We ran MACE-MPA-0 (machine-learned potential) on Sb_{As} (site 1 of 2) in ordered In0.4Al0.6P0.2As0.8 (space group I-4m2, no. 119) (site fraction 1/12) and found that its substitution energy is 0.61 eV. When Zn_{Hg} (site 3 of 3) in Hg3SSe2 (space group Cc, no. 9) (site fraction 1/18) is calculated with LDA, the substitution energy is -0.96 eV. When Ga_{Si} in reidite (O4SiZr) (space group I4_1/a, no. 88) (site fraction 1/10) is calculated with r2SCAN, the substitution energy is 5.05 eV. When P_{Te} in ordered ScTe0.5Se0.5 (space group R3m, no. 160) (site fraction 1/7) is calculated with r2SCAN, the substitution energy is -0.23 eV. We ran optB88-vdW on Ag_{Rh} (9-fold site) in RhSnZr (space group P-62c, no. 190) (site fraction 1/12) (remark: doubtful: it includes the strain energy of another functional's geometry) and found that its substitution energy is 2.16 eV. We ran rVV10 on Sb substituting for Hg in HHgOF (space group P212121) (1 in 8) and found that its substitution energy is -1.82 eV. We ran PET-OMat-S (machine-learned potential) on Sb substituting for Pd in TiPdGe (space group P-62m) (1 in 9) and found that its substitution energy is 2.28 eV. We ran r2SCAN+D3(BJ)-ATM on P_{O} in Cu2LaLuO2Se2 (space group P4mm, no. 99) (site fraction 1/8) and found that its substitution energy is 8.03 eV. When S_{O} in α-O2Pb (site fraction 1/16) is calculated with r2SCAN, the substitution energy is 2.48 eV. We ran SG4 on Br_{Te} (5-fold site) in Sc3Te4 (space group Cmmm, no. 65) (site fraction 1/16) (remark: doubtful: it includes the strain energy of another functional's geometry) and found that its substitution energy is 0.10 eV. When Co_{Ni} (9-fold site) in MgNiSc (space group P31m, no. 157) (site fraction 1/9) is calculated with SevenNet-0 (machine-learned potential) (remark: doubtful: it relaxed to a cell whose proportions differ from the given one's by over 8%), the substitution energy is 0.45 eV. When K_{Sr} (13-fold site) in ordered Ba0.5Sr1.5Zn (space group P4mm, no. 99) (site fraction 1/12) is calculated with r2SCAN, the substitution energy is 0.76 eV. We ran r2SCAN+D3(BJ)-ATM+SOC on Sn_{In} in HfIn2 (space group P4/mmm, no. 123) (site fraction 1/16) (remark: doubtful: it includes the strain energy of another functional's geometry) and found that its substitution energy is -0.29 eV. We ran HSE06 on In_{Si} in Ba2Ga3Si (space group Fmmm, no. 69) (site fraction 1/4) and found that its substitution energy is 0.31 eV. When Cu_{Ni} in CoHfNi4 (space group F-43m, no. 216) (site fraction 1/16) is calculated with MACE-MPA-0 (machine-learned potential), the substitution energy is 0.25 eV. We ran LAK on Ag substituting for Na in RbNaS (space group P4/nmm) (1 in 8) (remark: doubtful: it includes the strain energy of another functional's geometry) and found that its substitution energy is 1.50 eV.